DFT results

compound & symmetry & case & functional & energy change on hydrolysis to give HBr [eV per H₂O] \\
\hline
MnTeBr$_6$ & R3 & anion: Br & r²SCAN+U+rVV10 & 0.47 \\
HgIBr & Pca21 & anion: Br & r²SCAN+D4 & 1.09 \\